Task: estimate the HSE06 result for Mg$_3$RuPd$_2$Pb$_3$ (P$\bar{6}$2m, #189).
Answer: computed band gap 0.00 eV

Q: What does PBEsol+SOC give for NaUO$_3$ (Pm$\bar{3}$m, #221) (remark: doubtful)?
A: The computed band gap is 0.00 eV.

Q: What does LDA give for Pb$_2$Cu$_2$Cr$_2$TeS$_5$ (Pm, #6)?
A: The computed band gap is 0.00 eV.

Q: What does r2SCAN give for Nb3FeCu (Fmmm) (-0.75% biaxial strain in the (001) plane)?
A: The computed band gap is 0.00 eV.

Q: What does HSE06+D3(BJ) give for C10H6B2F4N4 (C2/m) (at 6 GPa)?
A: The computed band gap is 4.65 eV.

Task: estimate the PBEsol result for TiSiGe (Amm2) (+0.75% biaxial strain in the (010) plane).
Answer: computed band gap 0.00 eV

Task: estimate the HSE06+D3 result for PdO2F2 (P-1) (at 2 GPa).
Answer: computed band gap 2.31 eV

Task: estimate the HSE06 result for Bi4SnS4 (C2/m).
Answer: computed band gap 0.21 eV

Q: What does PBEsol give for YZn$_2$SbO$_6$ (R3, #146)?
A: The computed band gap is 2.30 eV.

Task: estimate the HSE06 result for KLiNb2O6 (R3).
Answer: computed band gap 5.59 eV

Task: estimate the HSE06 result for NiAu4Cu3 (Pmmm).
Answer: computed band gap 0.00 eV

Q: What does r2SCAN0 give for CSe$_2$ (Cmce, #64)?
A: The computed band gap is 3.43 eV.

Task: estimate the HSE06@PBE result for In$_6$GaAlN$_8$ (P3m1, #156) (+1.2% (0001) biaxial strain).
Answer: computed band gap 1.24 eV

Q: What does SCAN0 give for ZnTiF6 (R-3)?
A: The computed band gap is 7.53 eV.

Task: estimate the CAM-B3LYP result for Ba$_3$Au$_2$Hg$_2$Sb$_4$ (P$\bar{3}$m1, #164) (remark: doubtful).
Answer: computed band gap 1.21 eV

Task: estimate the HSE06+D3 result for C$_2$Cl$_2$FNS (P2$_1$2$_1$2$_1$, #19) (+3.6% equibiaxial strain in (001), other strain components zero).
Answer: computed band gap 5.25 eV

Q: What does HSEsol give for YIrAl (P$\bar{6}$2m, #189)?
A: The computed band gap is 0.00 eV.

Task: estimate the PBEsol result for SrPbMgH$_6$ (P3m1, #156) ([0001]–[1$\bar{1}$00] shear strain: +1.2%).
Answer: computed band gap 1.00 eV

Task: estimate the HSE06 result for Cu2 Ge1 S2 Te2 Zn1 (C2) (+2.4% biaxial strain in the (001) plane, other dimensions held).
Answer: computed band gap 0.96 eV

Q: What does r2SCAN give for Mo$_3$Al$_4$ (I4/mmm, #139) (constrained to the Fe$_3$Al$_4$ lattice)?
A: The computed band gap is 0.00 eV.

Task: estimate the PBEsol result for LaYO3 (R-3) (at 6 GPa).
Answer: computed band gap 3.96 eV

Task: estimate the PBEsol result for Ta$_3$WAl$_{12}$ (Immm, #71) (+3% (001) biaxial strain).
Answer: computed band gap 0.00 eV

Task: estimate the r2SCAN50 result for Bi$_3$SbSe$_2$Te$_4$ (Pm, #6) (+1% (010) biaxial strain).
Answer: computed band gap 2.29 eV

Task: estimate the PBEsol result for α-NbO2 (I41/a).
Answer: computed band gap 0.40 eV
When it is measured, the band gap is 0.88 eV.